Computed values

orthorhombic Y2Sc4InN7 (Imm2, no. 44), neutral N vacancy defect (Vac_{N}) (site 2 of 7), vs. pure elements, 28 atoms/cell by r2SCAN+SOC (remark: doubtful: it includes the strain energy of another functional's geometry) => formation energy 2.72 eV
monoclinic Mn2Al3Cd9 (C2, no. 5) by DFT-PBEsol => density of states within about 0.4 eV of the Fermi level 0.498 states/eV per atom, spin polarisation near the Fermi level -37.95 %, largest spin moment on one atom 2.740 μB, energy of mixing from MnAl6 and MnCd6 in the Cmcm structure 83.27 meV/atom
rhombohedral VMo2C2 (R-3m, no. 166), (11-20) slab, film thickness 7.4 Å by DFT-HSE06 => work function 4.03 eV
tetragonal ThFe2Ge2 (I4/mmm, no. 139) by DFT-r2SCAN => density of states within about 0.4 eV of the Fermi level 0.682 states/eV per atom
RbBr2Cl (P-1), I substituting for Cl, 1 in 6 by DFT-HSE06 => substitution energy 0.44 eV
orthorhombic RhAsTe (Pca2_1, no. 29), (100) slab, film thickness 9.2 Å by HSEsol => computed smallest direct gap 0.629 eV
tetragonal Cs2KRbHg2Te2 (P4_222, no. 93) by r2SCAN+D3(BJ) (remark: doubtful: it includes the strain energy of another functional's geometry) => energy of mixing from CsRbHgTe and CsKHgTe in the P4222 structure 8.115 meV/atom
Au3Sb2 (Ibam), P substituting for Sb, 25% P by DFT-r2SCAN => density of states within about 0.4 eV of the Fermi level 0.404 states/eV per atom